* Cr2O8RbSn [C2/m]: r2SCAN+U Cr atomic magnetic moment μ(Cr) 0.42 Bohr magnetons
* Cl7MnTl3 [P4/mbm]: r2SCAN+U+rVV10 Mn atomic magnetic moment μ(Mn) 3.18 Bohr magnetons
* EuH6MgRu [F-43m]: r2SCAN Eu atomic magnetic moment μ(Eu) 6.64 Bohr magnetons
* Sc2VCo5B2 [P4/mbm]: r2SCAN Sc atomic magnetic moment μ(Sc) -0.12 Bohr magnetons, V atomic magnetic moment μ(V) 0.27 Bohr magnetons, B atomic magnetic moment μ(B) -0.04 Bohr magnetons
* BaNiCo2Cl8 [P-3]: r2SCAN+U Ni atomic magnetic moment μ(Ni) -1.66 Bohr magnetons, Co atomic magnetic moment μ(Co) 2.57 Bohr magnetons
* FePt2Zn [I4/mmm]: r2SCAN Fe atomic magnetic moment μ(Fe) 3.44 Bohr magnetons, Pt atomic magnetic moment μ(Pt) 0.31 Bohr magnetons
* AuMn2PtSb2 [R3m]: r2SCAN Pt atomic magnetic moment μ(Pt) 0.16 Bohr magnetons, Au atomic magnetic moment μ(Au) 0.09 Bohr magnetons
* GaMnNiZn [F-43m]: r2SCAN Mn atomic magnetic moment μ(Mn) 3.70 Bohr magnetons, Ni atomic magnetic moment μ(Ni) 0.35 Bohr magnetons, Ga atomic magnetic moment μ(Ga) -0.05 Bohr magnetons
* Co2GaTa [Fm-3m]: r2SCAN Co atomic magnetic moment μ(Co) 1.16 Bohr magnetons, Ta atomic magnetic moment μ(Ta) -0.09 Bohr magnetons
* Cl6PuTl [R-3]: r2SCAN+rVV10 Pu atomic magnetic moment μ(Pu) 3.20 Bohr magnetons, Cl atomic magnetic moment μ(Cl) -0.06 Bohr magnetons
* EuCoO3 [Pnma]: r2SCAN+U Eu atomic magnetic moment μ(Eu) 5.99 Bohr magnetons
* CrIr2Rh [Amm2]: r2SCAN Rh atomic magnetic moment μ(Rh) -0.20 Bohr magnetons
* CaF8K2Np [I-4m2]: r2SCAN Np atomic magnetic moment μ(Np) 2.65 Bohr magnetons
* GdRhTe [F-43m]: r2SCAN Gd atomic magnetic moment μ(Gd) 7.05 Bohr magnetons, Rh atomic magnetic moment μ(Rh) -0.15 Bohr magnetons, Te atomic magnetic moment μ(Te) -0.06 Bohr magnetons
* CoIn4Sc5 [P4/mmm]: r2SCAN Co atomic magnetic moment μ(Co) -1.58 Bohr magnetons
* AgF6Na3 [P2_1/c]: r2SCAN Ag atomic magnetic moment μ(Ag) 0.96 Bohr magnetons
* CuMnZr2 [P4/mmm]: r2SCAN Zr atomic magnetic moment μ(Zr) -0.48 Bohr magnetons, Mn atomic magnetic moment μ(Mn) 3.62 Bohr magnetons, Cu atomic magnetic moment μ(Cu) -0.04 Bohr magnetons
* C22H24CuN6O10 [P-1]: r2SCAN+rVV10 Cu atomic magnetic moment μ(Cu) 0.67 Bohr magnetons
* Am3GaMnS7 [P6_3]: r2SCAN Am atomic magnetic moment μ(Am) 5.96 Bohr magnetons
* Fe5Rh6V [P2/m]: r2SCAN V atomic magnetic moment μ(V) -1.63 Bohr magnetons
* K6NpO6 [R-3]: r2SCAN+U Np atomic magnetic moment μ(Np) 1.10 Bohr magnetons, O atomic magnetic moment μ(O) -0.05 Bohr magnetons
* BaZnAm2S5 [I4/mcm]: r2SCAN Am atomic magnetic moment μ(Am) 5.88 Bohr magnetons
* Ca4IrSb [C2/c]: r2SCAN Ir atomic magnetic moment μ(Ir) 0.04 Bohr magnetons
* AlFe8Zr3 [P3m1]: r2SCAN Al atomic magnetic moment μ(Al) -0.15 Bohr magnetons